{"compound": "bare Ru(0001) slab", "system": "(diisopropylamino)silane adsorbed on a full inhibitor layer of (dimethylamino)trimethylsilane (bound by SiMe3(NMe2) → SiC5H14N* + ½ H2; 1.9 per nm²), supercell area 1.57 nm², p_gas = 10 Pa", "method": "transition-state theory on rev-vdW-DF2//r²SCAN+rVV10", "remark": "not checked against measurements; with estimated vibrations", "log10(equilibrium coverage) of the molecularly adsorbed species at 250 °C, as a fraction of sites and with reactions neglected": -9.8}